At the r2SCAN level, Ti5B2Sb [I4/mcm] shows a N(E_F) including spin-orbit coupling of 0.88 per eV per atom.
At the r2SCAN level, Ti3CrIr2 [Cmmm] shows a N(E_F) including spin-orbit coupling of 0.25 per eV per atom and a cohesive energy with SOC of 5.76 eV/atom.
At the r2SCAN level, intermetallic VIr3Al2 [P4/mmm] shows a N(E_F) including spin-orbit coupling of 0.29 per eV per atom and a cohesive energy with SOC of 6.02 eV/atom.
According to r2SCAN, intermetallic Y3AuAl3 [C2/m] has a N(E_F) including spin-orbit coupling of 0.62 per eV per atom.
According to r2SCAN, Mg8Ir2Zn [C2/m] has a N(E_F) including spin-orbit coupling of 0.26 per eV per atom and a cohesive energy with SOC of 2.77 eV/atom.
At the r2SCAN level, ordered W0.5Mo0.5Mn2 [F-43m] shows a N(E_F) including spin-orbit coupling of 0.67 per eV per atom.
According to r2SCAN, Ti2Pd6Au [C2/m] has a N(E_F) including spin-orbit coupling of 0.76 per eV per atom.
According to r2SCAN, intermetallic Pd15AgBi4 [P4/mmm] has a N(E_F) including spin-orbit coupling of 0.35 per eV per atom.
According to r2SCAN+rVV10, the potassium copper vanadium telluride K2Cu2VTe4 [C222] has a N(E_F) including spin-orbit coupling of 0.29 per eV per atom.
According to r2SCAN, intermetallic Ti4IrCu [P4/mmm] has a N(E_F) including spin-orbit coupling of 0.47 per eV per atom and a cohesive energy with SOC of 5.24 eV/atom.
According to r2SCAN, BaPb3 [R-3m] has a N(E_F) including spin-orbit coupling of 0.50 per eV per atom.
According to r2SCAN, intermetallic Ca5Au2Ga2 [Cmce] has a N(E_F) including spin-orbit coupling of 0.66 per eV per atom.
At the r2SCAN+rVV10 level, NaAgTe2Se4 [I-42m] shows a N(E_F) including spin-orbit coupling of 0.25 per eV per atom.
According to r2SCAN+rVV10, the calcium antimonide Ca5Sb2 [C2/c] has a N(E_F) including spin-orbit coupling of 0.43 per eV per atom.
According to r2SCAN, intermetallic HfTa8Nb2 [C2/m] has a N(E_F) including spin-orbit coupling of 1.35 per eV per atom and a cohesive energy with SOC of 7.13 eV/atom.
At the r2SCAN level, intermetallic RhPd3Pt8 [P1] shows a N(E_F) including spin-orbit coupling of 1.48 per eV per atom.
At the r2SCAN+rVV10 level, the cobalt palladium telluride CoPd2Te6 [P-31m] shows a N(E_F) including spin-orbit coupling of 0.34 per eV per atom.
At the r2SCAN level, intermetallic Co2NiIr2 [P-1] shows a N(E_F) including spin-orbit coupling of 0.96 per eV per atom and a cohesive energy with SOC of 5.30 eV/atom.
According to r2SCAN, Sc4Pd4Pt5 [I4/m] has a N(E_F) including spin-orbit coupling of 0.39 per eV per atom.
According to r2SCAN+rVV10, the samarium americium selenide SmAm4Se5 [R-3m] has a N(E_F) including spin-orbit coupling of 0.38 per eV per atom.
According to r2SCAN, the tantalum cobalt zinc boride Ta2Co5ZnB2 [P4/mbm] has a N(E_F) including spin-orbit coupling of 0.50 per eV per atom and a cohesive energy with SOC of 5.54 eV/atom.
According to r2SCAN, Ni2Pt [Pm] has a N(E_F) including spin-orbit coupling of 1.13 per eV per atom and a cohesive energy with SOC of 4.83 eV/atom.
At the r2SCAN level, the calcium silver gold nitride Ca6Ag2AuN [P2_1/c] shows a N(E_F) including spin-orbit coupling of 0.31 per eV per atom.
According to r2SCAN, Ir3Ge7-type Mo3Sb7 has a N(E_F) including spin-orbit coupling of 0.97 per eV per atom.